Calculated properties

We ran SCAN on orthorhombic KLaZr₂O₆ (Pmm2) and found that its theoretical smallest valence-to-conduction band gap at the same k-point is 4.023 eV.